Computed values

Compound & Space group & System & Method & Remark & Result \\
\hline
bare Ge(100), with buckled dimers (p(2×2)) & - & Ge atom (in Cl2Ge; bonded to 2 Cl, and to Ge of the surface) of reacted GeCl4 (split into Cl2Ge (on Ge) and 2 × Cl (on Ge)), coverage 0.78 per nm² & HSE06 ΔSCF on r²SCAN+rVV10 geometries & its lab check passed, but had no case like this; a 3p hole stands in for the 3d one; other products may be lower; less sure, as electrons probably drifted into a level that the hole pulls down & Ge 3d5/2 core-level binding energy (CLBE, from the surface's pre-adsorption vacuum level, aligned to one measured peak) 35.41 eV; ΔEB(Ge 3d5/2) relative to the substrate line 1.59 eV \\
the reaction ZrCpCl3(g) + 2 [AlCl3]2(g) + 13/2 H2(g) → ZrAl3(s) + AlCl3(g) + CpH(g) + 12 HCl(g) & - & - & rev-vdW-DF2 & this method missed its lab check, putting depositions too far uphill & electronic contribution to the reaction energy 15.15 eV; Gibbs free energy of reaction at 200 °C and 1 bar partial pressure of each gas 11.91 eV; Gibbs free energy of reaction at 300 °C and 1 bar partial pressure of each gas 11.24 eV; Gibbs free energy of reaction at 400 °C and 1 bar partial pressure of each gas 10.58 eV \\
Si₂Ge≡Ge• centre near the SiO2/relaxed Si0.75Ge0.25(001) interface & - & 0.9 Å into the Si0.75Ge0.25 from interface 1, total charge 0, reaction: Ge• + H2O → Ge-OH + H & RPBE + transition-state theory with a kT/h prefactor & one path at one site in one model; the released atom ends up bonded, not free; not checked against measurements & log10 of the ZPE-corrected forward rate constant in s⁻¹ at 125 °C 5.9; log10 of the ZPE-corrected forward rate constant in s⁻¹ at 400 °C 9.0; decadic logarithm of the ZPVE-corrected rate constant of the reverse reaction in s⁻¹ at 125 °C 6.5; decadic logarithm of the ZPVE-corrected rate constant of the reverse reaction in s⁻¹ at 400 °C 9.3 \\
free-standing (011)-oriented film of polar orthorhombic HfO2 (Pmn21, 5 cation layers thick) & - & indexed on a 3.4 × 5.1 × 3.8 Å cell, with 2 × (O replaced by 2 F) on each face per 43 Å² cell, faces named by its polarization as cut & r²SCAN+rVV10 & not checked against measurements; the film left that phase as it relaxed, and what it became depends on the search; rough, as the bare film leaves this phase & ΔE per O → 2 F exchange vs. the bare slab (HF in, H2O out, negative if favorable) -2.013 eV \\
hydroxylated rutile SnO2(110) with terminal OH groups at 4.7 per nm² and bridging OH groups at 4.7 per nm² & - & surface O atom (bonded to H and Sn, and to Sn of the adsorbate; donating an H bond to O; 0.1 Å above the adsorbate-free surface's top heavy atom) beside the adsorbed product of the step (O)2Sn(NMe2)2* + H2O → (O)2Sn(NMe2)(OH)* + HNMe2 (earlier: Sn(NMe2)4 binds at O-H and loses NMe2 as HNMe2, then the grafted group loses NMe2 as HNMe2 to another O-H), coverage 0.78 per nm² & r²SCAN+rVV10 & one NMe2 had taken a further hydrogen beforehand, which the equation doesn't show; the product may have lower forms & length of the O–H bond 0.99 Å; length of the O–Sn bond 2.25 Å; d(O–Sn_ads) 2.15 Å; H···acceptor distance of the hydrogen bond donated to O 1.76 Å \\
unpassivated W(110) surface & - & reaction NMe2* + H* → HNMe2 (ligand's removal by adsorbed hydrogen; following HNMe2 → NMe2* + H*), 1.13 nm² cell & transition-state theory on rev-vdW-DF2//r²SCAN+rVV10 & not checked against measurements; the products lie above the transition state & log10 of the rate constant in s⁻¹ at 100 °C -7.2; log10 of the rate constant in s⁻¹ at 200 °C -2.7; log10 of the rate constant in s⁻¹ at 300 °C 0.2; log10 of the rate constant in s⁻¹ at 400 °C 2.2 \\
F/Al(110) at a coverage of 1.1 atoms/nm² & - & recoil ejection of AlF from the surface, kick along the outward normal to the group AlF as a whole, which has 7 Al-Al bonds to the surface and whose Al lies 1.68 Å below the highest atom, 0.90 nm² cell at 0 K & r2SCAN & - & mean d_Al-Al to the surface prior to the kick 2.84 Å; length of the group's internal Al-F bond before the kick 1.68 Å; Q_Bader(group) before recoil -0.01 e; Bader effective charge of the struck aluminum atom before momentum transfer 0.88 e; mean Bader charge ⟨q_Al⟩ of its bonding partners before the recoil 0.03 e \\
near-interface In dangling bond back-bonded to two As and two O atoms at Al2O3 on In-terminated InAs(001) & - & 1.0 Å into the InAs from interface 1, the upper cation-terminated (001) face of InAs against Al2O3, total charge 0, reaction: In• + HF → In-F + H & r2SCAN & one path at one site in one model; the released atom ends up bonded, not free; an end point may not be fully relaxed; may include a change elsewhere in the stack; the path dips below its start; the reactants have a lower arrangement; a carrier stays in the bands, so the reacting atoms have another charge; not checked against measurements & forward barrier height 0.30 eV; total-energy change from initial to final state -0.04 eV \\
reaction N2H4* → 2 NH2* on Rh(211) precovered with 1.7 hfac per nm² & - & 1.78 nm² cell, hfac: hexafluoroacetylacetonate & rev-vdW-DF2 & not checked against measurements; the layer rearranges into a higher form than its reference, and a lower one may exist; the layer has a lower arrangement that the search missed; the search may have missed a lower arrangement of the layer & reaction energy with each species adsorbed separately -1.66 eV \\
a shorted capacitor of polar (Pca21) HfO2 (111) between Ru(0001) electrodes & - & 10 cation planes thick, hcp Ru strained to fit the film, abrupt single-domain model, polarization counted from cubic fluorite & RPBE on r²SCAN+rVV10 geometries & the same calculation in HSE06 missed its lab check & electron injection barrier at the electrode from which the polarization points away 1.93 eV; n-type Schottky barrier with polarisation pointing towards the interface 2.18 eV; hole Schottky barrier height with polarization pointing away from the interface 2.62 eV; depth of the valence-band maximum below the electrode Fermi level (P toward the interface) 2.36 eV \\
excess Be atom in non-crystalline Pd80Si20 & - & relaxed from the largest voids, mean over sites & r2SCAN & a learned potential made the glass & μ(Be) at the saddle point, lowest-barrier hop 0 μ_B; Be nearest-neighbor distance in the transition state of the easiest hop 2.13 Å \\
pristine C54 TiSi2(001) & - & surface Ti atom (bonded to 8 Si, and to 5 C of the adsorbate; 0.4 Å above the adsorbate-free surface's top heavy atom) beside intact adsorbed HfCp(NMe2)3, coverage 0.64 per nm² & r²SCAN+rVV10 & the thin slab distorts; the surface is metastable, as it has a lower form; partly dissociated, with a bond stretched by over 18%; at best metastable, as a reacted form is lower & d_min(Ti–Si) 2.72 Å; Ti-Si bond length (max) 3.03 Å; min. Ti-C bond length (C in adsorbate) 2.41 Å; length of the longest titanium–carbon bond to the adsorbed species 2.46 Å \\
amorphous In-Ga-Zn oxide (In:Ga:Zn = 1:2:1) & - & In atom (bonded to 5 O; to 6 O without the defect; 2.89 Å from the defect) at an O vacancy (charge 0; the missing O was bonded to 1 In and 2 Ga; nearest metals Ga at 1.5 Å, Ga at 1.8 Å, In at 2.9 Å, In at 2.9 Å and Zn at 3.2 Å) & LAK on r²SCAN geometries & such values missed their lab check, which had only other elements; a learned potential made the glass & C_Q(¹¹⁵In) 333 MHz \\
interstitial H defect in the near-interface region of a HfO2/SiO2/Si0.75Ge0.25(001) stack with the Si0.75Ge0.25 strained to match Si & - & 0.3 Å into the amorphous SiO2 from interface 4, the lower (001) face of Si0.75Ge0.25 against SiO2, bonded to 1 O at charge +1, bonded to 1 Si at charge -1, Fermi level at the VBM of Si0.75Ge0.25, against H2 molecules & HSE06 & one site in one model; not converged with the cell's size; its depth differs with its charge; not checked against measurements & formation energy of the defect with charge q = -1 0.52 eV \\
isolated Ni adatom at a close-packed step edge of Ta(110) & - & - & transition-state theory on r²SCAN+rVV10 with PBEsol's prefactor & this method missed its lab check on barriers; the slab's magnetism may be an artefact & hopping rate per path along the step edge, at its foot, at 25 °C 6400 s⁻¹; hopping rate per path along the step edge, at its foot, at 100 °C 350000 s⁻¹; hopping rate per path along the step edge, at its foot, at 250 °C 3.4e+07 s⁻¹; hopping rate per path along the step edge, at its foot, at 400 °C 4.2e+08 s⁻¹ \\
missing O atom with added F near the SiO2/Si(001) interface (model 3) & - & 5.6 Å into the amorphous SiO2 from interface 1 & r2SCAN & one site in one model; includes a wider rearrangement of the stack; not checked against measurements & detachment energy of fluorine as a free atom, with the charge state staying at +1 7.25 eV \\
bare cubic TaN(100), distorted & - & Si atom (in I2Si; bonded to 2 I, and to Ta of the surface) of reacted SiI4 (split into I2Si (on Ta) and 2 × I (on Ta)), coverage 0.65 per nm² & PBEsol ΔSCF on r²SCAN+rVV10 geometries & its lab check passed, but had no case like this; the thin slab distorts; the surface is metastable, as it has a lower form; the slab is probably too thin, so it may be 0.4 eV off; other products may be lower & Si 2p3/2 BE (vs. EF, one-point calibration to experiment) 99.84 eV \\
unmodified palladium (111) & - & ordered monolayer of the phosphonic acid C8H19O3P (R-PO(OH)2 → RPO3H* + ½ H2, R = octyl), 4.36 molecules per nm², 2 per cell & rev-vdW-DF2 & this kind of calculation missed its lab check; r2SCAN+rVV10's magnetism here may be an artefact & molecular layer thickness, taken as the vertical distance from the uncoated surface's top atom to the layer's top atom, H not counted 11.3 Å \\
wurtzite ZnO & P6_3mc & (S_O + Na_Zn) complex, charge 0, spin 1/2, about C3v symmetry, nucleus: Zn with 4 O at 1.96 to 1.98 Å, 4.58 Å from the atom with the most spin, mean of 6 alike & DD-PBE0 on HSE06 geometries & this charge is never the stable one & zinc-67 nuclear quadrupole coupling constant (NQCC) 3.62 MHz; Voronoi spin population of the atom 0.001 electrons \\
ligand-release step Mo((CH3)3CN)2(N(CH3)2)2_ads → Mo((CH3)3CN)2(N(CH3)2)_ads + N(CH3)2_ads on O-precovered Mo(321) (7.8 O per nm²) & - & 1.67 nm² cell & rev-vdW-DF2 & this method missed its lab check on clean surfaces' barriers; the layer rearranges into a higher form than its reference, and a lower one may exist & transition-state energy relative to the gas-phase reactant -2.07 eV; transition-state destabilisation relative to the clean surface, both energies referenced to the gas (positive = less stable) 2.36 eV \\
Si(100)-(2×1), with one H on each dimer atom & - & Zr atom (in C9H17N2Zr; bonded to 2 N and 5 C, and to Si of the surface) of the adsorbed product of the step Si-H* + ZrCp(NMe2)3 → Si-Zr(C5H5)(NMe2)2* + HNMe2, coverage 0.85 per nm² & HSE06 ΔSCF on r²SCAN+rVV10 geometries & not checked against measurements; the product may have lower forms; less sure for a transition metal in a compound & ΔEB Zr 3d5/2 relative to ZrCp(NMe2)3 in the gas phase, Zr with 3 N and 5 C neighbours -0.27 eV \\
HfB2 & P6/mmm & Mo_i diffusion & PBEsol on r²SCAN geometries & not checked against measurements; may not be converged with the cell's size; a lower path may be missing & highest saddle-point energy along the Mo diffusion path relative to bulk Mo 15.00 eV \\
cubic ZnS & - & (Vac_S + Cl_S) complex, in its lowest form at each charge & DD-r²SCAN & not checked against measurements & relaxation volume in charge state +1 with the Fermi level at the valence band maximum -7.9 Å3; charge-state +1 relaxation volume, Fermi level pinned to the conduction band edge 2.0 Å3; biaxial strain coefficient of the defect formation energy ((001) plane, tensile positive), lowest value over all orientations, charge state +1, Fermi energy at the valence-band edge 6 meV/%; maximum dE_f/dε over defect orientations for biaxial tensile strain in the (001) plane, q = +1, EF at the VBM 49 meV/%; strain derivative of the defect formation energy for uniaxial stress along [110] (tensile strain positive), charge state +1, EF at the VBM, minimum over defect orientations -8 meV/%; strain coefficient of the formation energy (tension positive) for uniaxial loading along [110] with free lateral relaxation, most positive over orientations, charge +1, Fermi level at EV 59 meV/% \\
aqueous half-reaction [TiOCl4]²⁻ + H2O + H⁺ + e⁻ ⇌ [TiCl4(OH)(H2O)]²⁻ & - & - & ωB97M-V/SMD//B3LYP-D4 with no outer waters & this method missed its lab check; the method's mean absolute error on like measurements is 0.49 V & E° vs SHE 0.01 V \\
wurtzite GaN & - & (Li_Ga + Fe_Ga) complex, charge 0, spin 5/2, about C1 symmetry, nucleus: N with 3 Ga at 1.94 to 1.96 Å and 1 Li at 2.30 Å, 3.84 Å from the atom with the most spin & HSE06 & the ground state is unsure; may be spin-contaminated & ¹⁴N isotropic hyperfine coupling constant 5.40 MHz; ¹⁴N anisotropic hyperfine constant b (A∥ = a + 2b) 7.24 MHz; CQ(¹⁴N) 4.43 MHz; EFG asymmetry parameter η 0.04; Voronoi spin population of the atom 0.781 electrons; l = 0 projected spin population in the atom's PAW sphere 0.020 electrons \\
Cu(111) (clean surface) & - & surface Cu atom (bonded to 9 Cu, and to O of the adsorbate; 0.1 Å above the adsorbate-free surface's top heavy atom) beside intact adsorbed BuPO3H2, coverage 0.67 per nm² & PBEsol ΔSCF on r²SCAN+rVV10 geometries & its lab check passed, but had no case like this & Cu 2p3/2 BE (vs. EF, one-point calibration to experiment) 932.41 eV; ΔEB(Cu 2p3/2) relative to the substrate line -0.40 eV \\
surface reaction HCHO(ads) → CH2(ads) + O(ads) on Ir(111) precovered with 1.9 ethylcyclopentadienyl groups per nm² & - & 1.61 nm² cell & harmonic transition-state theory on r²SCAN+rVV10//rev-vdW-DF2 & the same calculation in rev-vdW-DF2 missed its lab check on clean surfaces' barriers; an adsorbed state may be short-lived & log10 of the reverse rate constant in s⁻¹ at 300 °C, per site at unit coverages 2.5 \\
NiSi2 & Fm-3m & interstitial Mn & optB86b-vdW on r²SCAN geometries & not checked against measurements & solution energy of Mn relative to bulk Mn 0.18 eV \\
zircon-type ZrSiO4 & - & (Y_Zr + La_Zr) complex, charge 0, spin 1, about C1 symmetry, nucleus: Si with 4 O at 1.60 to 1.62 Å, 6.5 Å from the atom with the most spin & DD-PBE0 on HSE06 geometries & the defect's images may have set the spin's place; the isotropic part lacks core polarization & A_iso(²⁹Si) 16.0 MHz; ²⁹Si dipolar hyperfine coupling T (A∥ = a_iso + 2T) -0.18 MHz \\
zinc-blende InP & F-43m & Ru on In's site, in its lowest form at each charge & HSE06 & the spin is unsure & relaxation volume in charge state -1 with the Fermi level at the valence band maximum -15.7 Å3; charge-state -1 relaxation volume, Fermi level pinned to the conduction band edge -29.8 Å3; linear strain dependence of the formation energy under in-plane biaxial tension on (001), defect charge -1, Fermi level pinned at the valence band edge 63 meV/%; strain derivative of the defect formation energy for uniaxial stress along [110] (tensile strain positive), charge state -1, EF at the VBM, minimum over defect orientations 11 meV/%; strain coefficient of the formation energy (tension positive) for uniaxial loading along [110] with free lateral relaxation, most positive over orientations, charge -1, Fermi level at EV 51 meV/% \\
H-covered 4H-SiC(000-1) with bilayer steps, apart from the reacting sites & - & reaction SiH2Cl* + H* → SiH2* + HCl(g) (elimination from an adsorbed fragment; the group's Cl leaves with the other site's H, and its Si atom bonds to that site) at an atom of a step's edge and a top atom bonded to it (Si-SiH2Cl and C-H), 2.62 nm² cell & RPBE//r²SCAN+rVV10 & not checked against measurements & activation energy 2.77 eV; Ea,rev (from adsorbed products) 0.19 eV; ΔE‡_overall, largest rise from any state to a subsequent one, desorption step included 2.77 eV \\
van der Waals bilayer of monolayer H-MoTe2 on polar monolayer CuBiP2S6 & - & √3×√3 on 1×1 cells, rotated by 30°, the polar layer strained to fit, as the polar layer's dipole switches from away from H-MoTe2 to toward it & r²SCAN+rVV10 & not checked against measurements & ΔE -1.41 meV Å⁻²; change in the electrostatic potential jump across the slab (upper minus lower vacuum) 0.618 V; change in the valence band offset (H-MoTe2's edge minus the polar layer's) -0.305 eV; change in the mean electrostatic potential at H-MoTe2's atoms relative to the polar layer's 0.346 V \\